## tetragonal CaMnFeF6 (P42nm)
r2SCAN+U shifted to the HSE06 gap results
refractive index n (λ → ∞): 1.49
high-frequency dielectric constant ε∞: 2.22
589 nm refractive index: 1.50
Δn(λ → ∞): 0.017
optical anisotropy Δn (589 nm): 0.017
Abbe number: 67

## Ca2Cr3O8 (P-1)
r2SCAN+U results
net magnetic moment μ: 0.46 Bohr magnetons per atom

## CrTa2O5N (Pmn21)
r2SCAN+U results
formation enthalpy: -2.62 eV/atom

## MgV2Rh3 (P4/mmm)
DFT-r2SCAN results
Drude plasma frequency: 4.13 eV
root-mean-square Fermi velocity: 3.73 ×10⁵ m/s
ρ0λ product: 11.7 ×10⁻¹⁶ Ω m²
plasma frequency along the direction where it is lowest: 3.65 eV
maximum plasma frequency: 4.35 eV
ρ0λ along the best axis: 10.4 ×10⁻¹⁶ Ω m²

## monoclinic Sr2Pd6CuSi (C2/m)
DFT-r2SCAN results
intensity reflection coefficient at 450 nm: 54 %
intensity reflection coefficient at 550 nm: 54 %
intensity reflection coefficient at 633 nm: 54 %
intensity reflection coefficient at 650 nm: 54 %

## Na3Tl5 (I4/mmm)
DFT-r2SCAN results
average net Bader charge per Na atom: 0.77 e
average net Bader charge per Tl atom: -0.46 e

## tetragonal RbAmSe4 (P4/nbm)
r2SCAN+rVV10 results
density of states at the Fermi level with spin-orbit coupling: 0.58 per eV per atom

## YHfAl (P4/nmm)
DFT-r2SCAN results
intensity reflection coefficient at 450 nm: 46 %
intensity reflection coefficient at 550 nm: 49 %
intensity reflection coefficient at 633 nm: 60 %
intensity reflection coefficient at 650 nm: 61 %

## monoclinic CaLa2Pd4Ga2 (C2/m)
DFT-r2SCAN results
gallium 4s occupation number per atom: 1.3
centroid of the occupied Ga 4s PDOS (EF = 0): -6.59 eV
gallium 4p occupation number per atom: 2.3
centroid of the occupied Ga 4p PDOS (EF = 0): -2.46 eV

## SrAu3Sn3 (Pmmn)
DFT-r2SCAN results
mean Sr Bader volume: 20.1 Å³
mean Au Bader volume: 25.8 Å³
mean Sn Bader volume: 23.7 Å³

## rhombohedral Mg2SbSe (R-3m)
DFT-r2SCAN results
NN Mg–Se separation: 2.72 angstrom
NN Mg–Sb separation: 2.98 angstrom

## orthorhombic V12WGe3 (Pmmm)
DFT-r2SCAN results
formation enthalpy: -0.29 eV/atom

## monoclinic Na3Bi2ScO6 (C2/m)
DFT-r2SCAN results
convex hull distance ΔE_hull: 89 meV atom⁻¹
cohesive energy per atom: 4.34 eV/atom
ρ_calc: 6.25 g/cm³
heat of formation with spin-orbit effects included: -1.856 eV/atom

## CaAu4InGa2 (R-3m)
DFT-r2SCAN results
formation enthalpy: -0.39 eV/atom

## orthorhombic YInSi (Cmcm)
DFT-r2SCAN results
electric field gradient (EFG) Vzz at yttrium nuclei: 2.07 ×10²¹ V/m²
η of the EFG at Y: 0.61
electric field gradient (EFG) Vzz at indium nuclei: 6.70 ×10²¹ V/m²
η of the EFG at In: 0.90
size of the In NMR quadrupolar coupling CQ: 125 MHz
highest In NQR frequency: 19.4 MHz

## orthorhombic RbSr2CoO4 (Cmcm)
r2SCAN+U results
spacing between the uppermost valence band and the next one of like spin: 0.00 eV